{"formula": "amorphous Ga-Zn mixed oxide with a molar Ga-to-Zn ratio of 5:1", "case": "Ga atom (bonded to 4 O; 2.99 Å from the defect) at interstitial H (charge +1; as a hydroxyl; nearest metals Ga at 2.4 Å, Zn at 2.5 Å, Ga at 3.0 Å, Ga at 3.1 Å and Ga at 3.2 Å)", "xc": "r²SCAN", "remark": "such values missed their lab check; a learned potential made the glass", "⁷¹Ga C_Q [MHz]": 21.5, "asymmetry parameter of the nuclear quadrupole interaction": 0.79}
{"formula": "amorphous In-Ga mixed oxide with a molar In-to-Ga ratio of 1:5", "case": "Ga atom (bonded to 4 O; 3.62 Å from the defect) at an O vacancy holding two H (charge 0; as two H on metals; the missing O was bonded to 3 Ga; nearest metals Ga at 1.9 Å, Ga at 1.9 Å, Ga at 2.1 Å, Ga at 3.1 Å and Ga at 3.6 Å)", "xc": "HSE06 on r²SCAN geometries", "remark": "such values missed their lab check; a learned potential made the glass", "⁷¹Ga C_Q [MHz]": -19.6}